First-principles data

According to r2SCAN+U, LiFeSi2O6 [C2/c] has a nearest-neighbour bond length d(Si–O) of 1.60 Å, a nearest-neighbour bond length d(Fe–O) of 1.92 Å and a nearest-neighbour bond length d(Li–O) of 2.02 Å. At the r2SCAN+U and HSE06 level, triclinic iron scandium titanium oxide (FeSc₂TiO₆) [No. 1] (remark: signs depend on the cell's orientation) shows an e21 of 0.26 C/m², an e22 of -0.35 C/m², an e23 of 0.07 C/m², an e24 of -0.04 C/m², an e25 of 0.02 C/m² and an e26 of 0.04 C/m². According to r²SCAN, o-MAX TiMo₂AlC₂ has a 1D u_rms(Ti) at 0 K of 0.036 Å, a 1D u_rms(Mo) at 0 K of 0.031 Å, a 1D u_rms(Al) at 0 K of 0.052 Å and a 1D u_rms(C) at 0 K of 0.049 Å. According to r²SCAN, orthorhombic CdGeAsP [No. 24] has a vibrational free energy at 50 K of 34 meV atom⁻¹, a vibrational free energy at 100 K of 30 meV atom⁻¹, a vibrational free energy at 200 K of 10 meV atom⁻¹, a vibrational free energy at 298 K of -19 meV atom⁻¹, a vibrational free energy at 600 K of -152 meV atom⁻¹ and a vibrational free energy at 1000 K of -388 meV atom⁻¹. At the r2SCAN+U level, trigonal NiGeSbO₆ [No. 163] shows a 1D u_rms(Ni) at 298 K of 0.073 Å, a 1D u_rms(Ge) at 298 K of 0.064 Å, a 1D u_rms(Sb) at 298 K of 0.061 Å and a 1D u_rms(O) at 298 K of 0.076 Å. At the r2SCAN+U level, tetragonal gallium chromium molybdenum oxide (GaCrMoO₆) [No. 102] (at T = 600 K) shows a phonon frequency below which 50% of the heat is carried for a grain size of 100 nm of 111 1/cm and a phonon frequency below which 90% of the heat is carried for a grain size of 100 nm of 276 1/cm. At the r2SCAN and r2SCAN+rVV10 level, tetragonal La₂Hf₂O₅Te₂ [No. 139] shows a highest LO frequency of the IR-active modes of 966 1/cm. According to r2SCAN+U and HSE06, rhombohedral SrMn(SeO₄)₂ [No. 148] has an ε∞ of 3.03, an ionic part of the relative permittivity of 9.00, a refraction index of 1.74, an optical anisotropy Δn of 0.037, a normal-incidence reflectance below the band gap of 0.073 and an electronic part of the polarisability (αel) of 15.3 Å³ per formula unit. According to r2SCAN+U and HSE06, monoclinic RbVBP₂O₈(OH) [No. 14] has a static dielectric constant κ of 6.5. At the r2SCAN+SOC level, hexagonal WO3 [P6/mmm] (remark: The undoped crystal's own electrons and holes change the coefficient by 10 μV/K or more up to 10¹⁸ per cm³ at 600 K and up to 10¹⁹ at 900 K, and the second set's often at heavier doping and lower temperature too. Those values, of which some even have their sign reversed, hang on the gap, and on giving electrons and holes the same relaxation time. r2SCAN usually makes a gap too narrow. HSE06 gives these bands a gap of 1.68 eV) shows a ni at 600 K of 3.3e+16 cm^-3 and a ni at 900 K of 1.2e+18 cm^-3. According to r2SCAN+SOC, electron carriers in monoclinic KBiP₂S₆ [No. 4] has a S (600 K, doping 1e+18 cm⁻³) of -701 uV/K, a S (600 K, doping 1e+19 cm⁻³) of -502 uV/K, a S (600 K, doping 1e+20 cm⁻³) of -303 uV/K and a S (600 K, doping 1e+21 cm⁻³) of -98 uV/K. At the r2SCAN and r2SCAN+rVV10 level, trigonal Cs₂TeO₃ (caesium tellurite) [No. 150] shows an ε∞ of 2.88, an ionic part of the relative permittivity of 4.65, a refraction index of 1.70, an optical anisotropy Δn of 0.037, a normal-incidence reflectance below the band gap of 0.067 and an electronic part of the polarisability (αel) of 14.1 Å³ per formula unit.